Calculated properties

At the HSE06 level, the silver chromium iodide AgCrI4 in C2/m, monoclinic shows a calculated smallest direct gap of 0.83 eV.

According to HSE06, beryllium metaphosphate in C2221, orthorhombic has a calculated smallest direct gap of 8.13 eV and a calculated band gap with SOC of 7.93 eV.

At the HSE06 level, the barium iron selenide BaFe2Se4 in I4/m, tetragonal shows a calculated smallest direct gap of 2.26 eV.

According to HSE06, the cobalt manganese selenide Co5MnSe8 in F-43m, cubic has a calculated smallest direct gap of 1.74 eV.

According to HSE06, the strontium lutetium protactinium oxide Sr2LuPaO6 in P21/c, monoclinic has a calculated smallest direct gap of 5.45 eV, a calculated band gap with SOC of 5.12 eV and a calculated lowest direct energy gap with spin–orbit effects of 5.20 eV.

At the r²SCAN level, La2AgSbS5 in Cmc21, orthorhombic shows a calculated smallest direct gap of 0.76 eV and a calculated band gap with SOC of 0.55 eV.

According to HSE06, the cobalt gallium rhodium oxide CoGaRhO4 in P4122, tetragonal has a calculated smallest direct gap of 3.59 eV.

According to HSE06, Na3Fe2SbO6 in C2/m has a calculated smallest direct gap of 2.29 eV and a calculated band gap with SOC of 2.24 eV.

At the HSE06 level, PuP4O12 in P-1, triclinic shows a calculated smallest direct gap of 3.34 eV.

At the HSE06 level, Cs5CuPoO2 in P4/mmm, tetragonal shows a calculated smallest direct gap of 1.82 eV, a calculated band gap with SOC of 1.77 eV and a calculated lowest direct energy gap with spin–orbit effects of 1.80 eV.

At the HSE06 level, ZrTi2O6 in P1 shows a calculated smallest direct gap of 4.38 eV and a calculated band gap with SOC of 4.37 eV.

At the HSE06 level, C7H13IO5 in C2, monoclinic shows a calculated smallest direct gap of 5.01 eV, a calculated band gap with SOC of 4.79 eV and a calculated lowest direct energy gap with spin–orbit effects of 4.90 eV.